First-principles data

[DFT-LDA] orthorhombic CaCl2 in Pnnm: CBM effective mass = 0.80 mₑ
[GGA-PBE] Sn2CdMgO6 in R3: CBM effective mass = 0.22 mₑ
[r²SCAN] Al4Ga4P3As5 in Pm, +1.6% strain applied along the [010] axis: CBM effective mass = 0.20 mₑ
[GGA-PBEsol] cubic BaTiO3 in Pm-3m, -0.5% uniaxial strain along [110]: CBM effective mass = 0.57 mₑ; vs measured: unstrained BaTiO3 (P4mm): electron mass 6.5 m_e
[GLLB-SC] HfZrSi2O8 in I-4m2, -2.4% uniaxial strain along [100]: CBM effective mass = 2.12 mₑ
[GGA-PBE] Li2NaF3 in Immm: CBM effective mass = 0.69 mₑ
[GGA-PBEsol] TiSiC2 in P3m1, (0001) plane strained biaxially by +1.5%: CBM effective mass = 0.26 mₑ
[GGA-PBE] BaSi6N8 in Imm2, (100) plane strained biaxially by -0.5%: CBM effective mass = 1.09 mₑ
[GGA-PBEsol] SnBaP2O8 in P-3m1: CBM effective mass = 0.58 mₑ
[PBEsol+D3] CuAu-ordered GaAlAs2 in P-4m2, -1% biaxial strain in the (001) plane: CBM effective mass = 0.06 mₑ
[r²SCAN] Ca4PdO6 in R-3c: CBM effective mass = 1.72 mₑ
[GGA-PBE] InGaAlN3 in Imm2 (remark: doubtful): CBM effective mass = 0.26 mₑ